DFT results

Task: estimate the DFT-r2SCAN result for SnTaNbS₅O (Cm, No. 8).
Answer: ⟨d_NN⟩ for O 1.946 angstrom and ⟨d_NN⟩ for S 2.330 angstrom

Q: What does DFT-HSE06 give for Al₂Si₂SO₅ (Cm, No. 8)?
A: The ⟨d_NN⟩ for O is 1.668 angstrom and the ⟨d_NN⟩ for S is 2.112 angstrom.